Simulation summary

GGA-PBEsol gives rhombohedral Al1 Ga3 N1 P3 (R3m) a C44 of 47.57 GPa, a VRH Poisson's ratio of 0.272, an estimated Vickers hardness (empirical correlation) of 7.975 GPa, a longitudinal acoustic velocity (polycrystalline average) of 6.462 km/s, a transverse acoustic velocity v_T in polycrystalline form of 3.615 km/s and a θ_D^el of 460.4 K.
PET-MAD-S 1.6 (machine-learned potential) gives RuAl7 (Cmmm) a lowest q = 0 optical phonon frequency ν_opt (minus sign if imaginary) of 114.5 1/cm.
HSE gives trigonal Ga5 In3 Sb8 (P3m1) a calculated lowest direct bandgap of 0.183 eV.
rSCAN gives AuIrO2 (P63/mmc) a calculated band gap of 1.0 eV.
HSE predicts that LaYCu2Si2 (P-3m1) has a near-Fermi-level density of states (DOS, window half-width ≈ 0.2 eV) of 0.211 states/eV per atom.
r²SCAN predicts that tetragonal Nb1 Pd2 (I4/mmm) has a density of 10.64 g/cm3, a ⟨d_NN⟩ of 2.749 Å, a unit cell dimension a of 3.365 Å, a unit-cell edge length c of 8.425 Å and an average distance from the Pd site to its 10 nearest neighbors of 2.775 Å.
GGA-PBEsol gives HfRu2Si2 (I4/mmm) a lowest q = 0 optical phonon frequency ν_opt (minus sign if imaginary) of 83.09 1/cm.
MS1 predicts that trigonal Mg1 S2 Zn1 (P3m1) (+2% uniaxial strain along [1-100]) has an E_strain of 2.397 meV atom⁻¹ and an applied uniaxial stress (σ > 0 for tension) of 1.757 GPa.
PET-MAD-S 1.6 (machine-learned potential) gives trigonal zinc sulphide (ZnS) (P3m1) (+1% biaxial strain in the (10-10) plane) an E_strain of 1.736 meV atom⁻¹ and an average in-plane normal stress (+ tensile, − compressive) of 1.363 GPa.
PET-OMat-S+D3(BJ) (machine-learned potential) predicts that monoclinic Hg2 S1 Se2 Zn1 (Cm) has a maximum phonon frequency at Γ (simulation cell) of 269.2 1/cm.
PET-OMat-S (machine-learned potential) predicts that trigonal In2 N6 Sc3 Y1 (P3m1) has a lowest q = 0 optical phonon frequency ν_opt (minus sign if imaginary) of 72.07 1/cm.
SevenNet-0 (machine-learned potential) gives HfPdZn2 (P4/mmm) a C44 of 43.74 GPa, a VRH Poisson's ratio of 0.367, a longitudinal acoustic velocity (polycrystalline average) of 4.367 km/s, a transverse acoustic velocity v_T in polycrystalline form of 1.999 km/s and a θ_D^el of 263.9 K.